With r2SCAN meta-GGA, we obtain for an In atom (neighbours O at 2.16, 2.19, 2.20, 2.21 and 2.24 Å; H at 1.89 Å; nearest metal Ga at 3.09 Å; 1.89 Å from the defect) at interstitial H (charge -1; as H on metal; nearest metals In at 1.9 Å, In at 2.0 Å, Ga at 2.7 Å, Ga at 2.8 Å and Zn at 3.0 Å) in a-InGaZnO4 obtained at a quenching rate of 3 K ps⁻¹ (remark: such values missed their lab check, which had only other elements; a learned potential made the glass; usually not the lowest form at this charge) a ¹¹⁵In quadrupole coupling C_Q (eQV_zz/h) of -194 MHz and a ηQ of 0.56.

With LAK on r²SCAN geometries, we obtain for a Zn atom (neighbours O at 1.90, 1.92 and 2.01 Å; nearest metal Ga at 2.83 Å; 2.14 Å from the defect) at an O vacancy (charge +1; the missing O was bonded to 1 Ga and 3 Zn; nearest metals Ga at 1.8 Å, Zn at 1.9 Å, Zn at 2.1 Å, Zn at 2.6 Å and Zn at 3.3 Å) in amorphous oxide with a metal composition of In:Ga:Zn = 1:3:6 (remark: a learned potential made the glass; this form is never the stable one in HSE06) an integrated s spin density within the atom's PAW sphere of 0.004 electrons, a p contribution to the atom's net spin in its projector augmented-wave (PAW) sphere of 0.018 electrons and a d spin density integrated over the atom's PAW sphere of 0.016 electrons.

Calculations on the second transition state in the aqueous cleavage of the Si-H bond of Si(SiH3)2F-H (a cluster model of silicon) by OH⁻ (3 further explicit waters, etchant at 1 mol/L, associative path; at this point: Si-H breaks and 2 H transfers) with ωB97M-V/SMD//B3LYP-D4 yield a Wiberg bond index (WBI) for the Si-H bond to the departing group of 0.19, a central Si atomic charge (IAO) of 1.05 e and an IAO partial charge of the leaving hydrogen atom of -0.30 e.

Calculations on an O atom (bonded to 1 In, 1 Ga and 1 Zn at 1.83 to 2.11 Å) in amorphous In-Ga-Zn oxide (In:Ga:Zn = 1:4:1) (defect-free, quenched sample 1) with r2SCAN meta-GGA (remark: such values missed their lab check; a learned potential made the glass) yield a C_Q(¹⁷O) of 5.19 MHz and a ηQ of 0.43.

Calculations on the H2O2-induced oxidation in water of the Si–Ge linkage in a SiH2F–GeH3 cluster representing SiGe (3 more waters included explicitly, 1 mol dm⁻³ etchant, oxidation proceeds stepwise) with LC-ωPBE-D3(BJ)/SMD//B3LYP-D4 (remark: this method missed its lab check) yield a G_rel of the reactant complex (RC) at 25 °C, with the infinitely separated reactants set to zero of 23.0 kJ/mol, a ΔG‡(TS1) relative to separated reactants (Si–O formation + 2 H transfers, 25 °C) of 46.9 kJ/mol, a relative Gibbs energy of the intermediate adduct (25 °C, separated reactants taken as zero) of 45.7 kJ/mol, a Gibbs energy of the second transition state relative to the separated reactants (Ge-O forms, Si-Ge breaks, O-O breaks and 2 H transfers, 25 °C) of 102.7 kJ/mol and a ΔG(separated reactants → product complex) at 25 °C of -430.4 kJ/mol.

Calculations on Zn and Hf co-doped wurtzite AlN (25% and 25% of cation sites, respectively) (zero pressure, one Al24Zn12Hf12N48 SQS, single-domain state) with r2SCAN meta-GGA (remark: not checked against measurements) yield a piezoelectric modulus e33 of 2.80 C m⁻², a piezoelectric modulus e31 of -0.55 C m⁻², a piezoelectric modulus e15 of -0.26 C m⁻² and a piezoelectric stress constant e31,f of a clamped thin film of -2.29 C m⁻².

Calculations on Li and Nb co-doped wurtzite GaN (12.5% and 12.5% of cation sites, respectively) (σ = 0, Ga36Li6Nb6N48 SQS (one configuration), homogeneous P reversal, wurtzite → h-BN-like → inverted wurtzite) with r²SCAN+rVV10 (remark: not checked against measurements) yield a ΔEsw (switching barrier) of 209.2 meV per formula unit, a relative energy of the reversed state (initial state = 0, dopants not redistributed) of -11.8 meV per formula unit and a spontaneous polarization Ps (half the switched charge along c) of 116.7 μC/cm2.

Calculations on an O atom (neighbours Ga at 1.89 Å (which has 4 O), In at 2.22 Å (4 O), In at 2.27 Å (5 O), In at 2.41 Å (5 O); 3.0 Å from the defect) at an O vacancy (charge +1; the missing O was bonded to 3 In; nearest metals In at 2.0 Å, In at 2.1 Å, In at 2.5 Å, Zn at 3.4 Å and Ga at 3.5 Å) in amorphous In-Ga-Zn oxide (In:Ga:Zn = 2:3:1) with r2SCAN meta-GGA (remark: not checked against measurements; a learned potential made the glass; this form is never the stable one in HSE06) yield a ¹⁷O Fermi contact term of -94.0 MHz, a principal value of A(¹⁷O) with the smallest magnitude of -81.0 MHz, an intermediate-magnitude principal component of the oxygen-17 hyperfine interaction of -81.0 MHz and a largest-magnitude principal value of the ¹⁷O hyperfine tensor of -121 MHz.